First-principles data

At the PBEsol+D3 level, BaGeS2 in Pm shows a formation energy of -1.50 eV/atom. At the PBEsol+DMFT level, Zr3MoAu2 in P4/mmm shows a largest lasting moment of a d shell in the paramagnet of 0.126 μB, a largest instantaneous moment of a d shell of 1.724 μB and a mass enhancement of the quasiparticles of 1.031. At the BEEF-vdW level, K2CdSiSe4 in I-42m shows a formation energy of -0.89 eV/atom. At the DFT-LDA level, Li2HgSe2 in I4/mmm shows a mean electron effective mass of 0.22 m_e. According to DFT (PBEsol), Au4GeBi2S in I4/mmm has a lowest optical phonon at the zone centre (negative if imaginary) of -193.4 cm⁻¹. According to DD-RSH-CAM, LaLuY2O6 in Pm (-0.5% uniaxial strain along [100]) has a calculated band gap of 6.65 eV. At the HSE12s level, Ni2AgIn in P4/mmm shows an elastic constant C33 of 154.8 GPa, an elastic constant C44 of 82.36 GPa, a Poisson's ratio (Hill average) of 0.338, a longitudinal speed of sound in a polycrystal of 4.442 km/s, a transverse speed of sound in a polycrystal of 2.198 km/s and an elastic Debye temperature of 302.0 K. According to DFT (PBEsol), RbTlSb2S4 in C2 has a volume of 29.3 Å³/atom.